Computed values

formula	symmetry	case	functional	HSE06 band gap before the G0W0 quasiparticle correction [eV]
FeO	Immm	start: HSE06	DFT (HSE06)	2.02